HfO2 (space group Pca21), Ti on Hf's site next to interstitial H, charge +1, C1 symmetry; r2SCAN; H–O bond length at the defect: 0.977 Å; H...O separation between the hydrogen of the defect and the closest acceptor it points towards: 1.81 Å; net integrated spin magnetization: 0 μB